First-principles data

According to MACE-MPA-0 (machine-learned potential), ordered Ba₀.₅Ca₀.₅RuO₃ (space group Pmn2₁, no. 31) (P = 5 GPa) has a mean atomic volume of 12 A^3/atom.

According to r2SCAN+rVV10, Re1 S2 Se4 W2 (space group P3m1, no. 156) has a mean atomic volume of 21 A^3/atom.

According to LDA, Al2 Ba1 O6 Sn1 (space group P4/mmm, no. 123) has a mean atomic volume of 10 A^3/atom.

According to r2SCAN, Si1 Zr3 (space group Pmmn, no. 59) has a mean atomic volume of 20 A^3/atom.

At the MS-PBEl level, Ag2AsOF5 (space group Imm2) shows a mean atomic volume of 19 A^3/atom.

According to r2SCAN, As1 Ca2 Ni3 (space group R3̄m, no. 166) has a mean atomic volume of 16 A^3/atom.

According to MACE-MPA-0 (machine-learned potential), Ba1 Cu1 O1 S1 (space group Pmmm, no. 47) (-0.75% [001] uniaxial strain) has a mean atomic volume of 21 A^3/atom.

According to PBEsol, As2 Cd1 Pb1 (space group Amm2, no. 38) has a mean atomic volume of 30 A^3/atom.

At the PBEsol level, Mo1 Nb1 O5 (space group Amm2, no. 38) (P = 2 GPa) shows a mean atomic volume of 13 A^3/atom.

According to PET-MAD-S 1.6 (machine-learned potential), Ca1 Cu2 Sn2 Y1 (space group P3̄m1, no. 164) has a mean atomic volume of 23 A^3/atom.

According to PBEsol, inverse perovskite Sr₃SnO (-1% biaxial strain parallel to (001)) has a mean atomic volume of 26 A^3/atom.

At the r2SCAN level, Sr3MnN3 (space group P63/m) (-0.5% biaxial strain in the (0001) plane) shows a mean atomic volume of 19 A^3/atom.